DFT results

Si, interstitial chromium (Cr(i)), at the chemical-potential limit giving the lowest formation energy, Δμ(Cr) = -0.79 eV (elemental reference) by r2SCAN with HSE06 band edges (remark: a lower state may be missing; the defect may not keep this charge in a larger cell; an unsure finite-size correction) => formation energy (charge +3, Fermi level at VBM) 2.77 eV
α-GeTe (R3m), interstitial zinc (Zn(i)), at the chemical-potential limit giving the lowest formation energy, Δμ(Zn) = -0.98 eV (elemental reference) by r2SCAN+rVV10 with HSE06 band edges (remark: a lower state may be missing; not checked against measurements) => formation energy (charge +2, Fermi level at VBM) 1.69 eV, formation energy (charge +1, Fermi level at VBM) 2.31 eV, formation energy (charge 0, Fermi level at VBM) 2.55 eV
β-Si3N4 (P63/m), Pt on Si's site, in the growth that favours it most, with chemical potentials relative to the elements of -0.35 eV for Pt and -1.6 eV for Si by r2SCAN with HSE06 band edges (remark: an unsure finite-size correction; not checked against measurements) => formation energy (charge -3, Fermi level at VBM) 17.01 eV, formation energy (charge -4, Fermi level at VBM) 21.39 eV
monoclinic HfO2 (P21/c), interstitial Mo, with the pure elements as reservoirs by hybrid DFT (HSE06) (remark: a lower state may be missing; an unsure finite-size correction; a hybrid suits this metal reservoir poorly; not checked against measurements) => formation energy (charge +6, Fermi level at VBM) -7.80 eV
wurtzite CdS (P63mc), substitutional silver impurity at the cadmium site (Ag(Cd)), under the most favourable growth conditions for the dopant, Δμ_Ag = -0.12 eV and Δμ_Cd = -1.49 eV relative to the elemental phases by r2SCAN+rVV10 with HSE06 band edges (remark: not checked against measurements) => formation energy (charge +2, Fermi level at VBM) 1.36 eV, formation energy (charge -1, Fermi level at VBM) 1.85 eV, defect formation energy E^f for a mid-gap Fermi level 0.73 eV
InP, interstitial silicon (Si(i)), Δμ_i = 0 for all elements, relative to the elemental phases by hybrid DFT (HSE06) (remark: a lower state may be missing; the guest may have taken a host atom's site; not checked against measurements) => formation energy (charge +4, Fermi level at VBM) 1.49 eV, formation energy (charge 0, Fermi level at VBM) 4.10 eV
beta-Ga2O3, substitutional lithium impurity at the gallium site (Li(Ga)), on the 4i site with 4 O neighbours at a mean 1.85 Å, with chemical potentials relative to the elements of 0 eV for Li and 0 eV for Ga by r2SCAN with HSE06 band edges (remark: a lower state may be missing; not checked against measurements) => formation energy (charge -2, Fermi level at VBM) 7.77 eV
3C-SiC (F-43m), interstitial potassium (K(i)), at the chemical-potential limit giving the lowest formation energy, Δμ(K) = 0 eV (elemental reference) by r2SCAN with HSE06 band edges (remark: a lower state may be missing; not checked against measurements) => formation energy (charge +1, Fermi level at VBM) 12.06 eV, formation energy (charge 0, Fermi level at VBM) 14.15 eV, formation energy (charge -1, Fermi level at VBM) 17.10 eV, defect formation energy E^f for a mid-gap Fermi level 13.18 eV
WO3 (P21/c), interstitial boron (B(i)), Δμ_i = 0 for all elements, relative to the elemental phases by hybrid DFT (HSE06) (remark: a lower state may be missing; not converged with the cell's size; not checked against measurements) => formation energy (charge +2, Fermi level at VBM) -8.35 eV
GaSb, substitutional hafnium impurity at the gallium site (Hf(Ga)), under the most favourable growth conditions for the dopant, Δμ_Hf = -1.19 eV and Δμ_Ga = -0.19 eV relative to the elemental phases by r2SCAN+rVV10 with HSE06 band edges (remark: an unsure finite-size correction; the defect may not keep this charge in a larger cell; not checked against measurements) => formation energy (charge -2, Fermi level at VBM) 4.83 eV
GaN, substitutional chromium impurity at the gallium site (Cr(Ga)), under the most favourable growth conditions for the dopant, Δμ_Cr = -0.72 eV and Δμ_Ga = -0.27 eV relative to the elemental phases by r2SCAN with HSE06 band edges (remark: not checked against measurements) => formation energy (charge +2, Fermi level at VBM) -0.92 eV, formation energy (charge +1, Fermi level at VBM) -0.63 eV, formation energy (charge 0, Fermi level at VBM) 1.75 eV, formation energy (charge -1, Fermi level at VBM) 5.04 eV, defect formation energy E^f for a mid-gap Fermi level 0.98 eV
HfZrO4 (P21), Y on Zr's site, an ordered alloy, in the growth that favours it most, with chemical potentials relative to the elements of -8.3 eV for Y and -9.04 eV for Zr by r2SCAN with HSE06 band edges (remark: not checked against measurements) => formation energy (charge +1, Fermi level at VBM) 1.27 eV, formation energy (charge -1, Fermi level at VBM) 2.60 eV, defect formation energy E^f for a mid-gap Fermi level -0.25 eV